Computed values

When an inhibitor layer of N,N-dimethylaniline (bound by PhNMe2 → C8H10N* + ½ H2) on bare (110) face of tungsten (in-plane cell area 1.48 nm², areal density of 0.7 molecules/nm²) is calculated with r2SCAN+rVV10, the A_vdW/A_surface, with A_vdW the area covered by the molecules' van der Waals spheres is 0.33, the largest gap diameter is 7.1 Å and the mean height of the topmost atoms of the molecules above the surface is 4.2 Å.
We ran r2SCAN+rVV10 on an inhibitor layer of trichloro(propyl)silane (bound by Si(nPr)Cl3 + H* → SiC3H7Cl2* + HCl) on amorphous SiO2 with 4.1 OH per nm² (1.45 nm² cell, 0.7 molecules per nm²) (remark: one patch of a glass that a learned potential made; the slab has a lower form; this layer may not form) and found that its A_vdW/A_surface, with A_vdW the area covered by the molecules' van der Waals spheres is 0.26, its largest gap diameter is 8.8 Å and its mean height of the topmost atoms of the molecules above the surface is 3.3 Å.